{"formula": "Ru4PtGa5", "sg": "P4/mmm", "xc": "hybrid DFT (HSE06)", "c33 [GPa]": 372.0, "c44 [GPa]": 92.32, "ν (Hill average)": 0.312, "speed of sound (longitudinal, polycrystalline) [km/s]": 5.499, "isotropic aggregate VS [km/s]": 2.875, "θD from the mean sound velocity [K]": 400.7}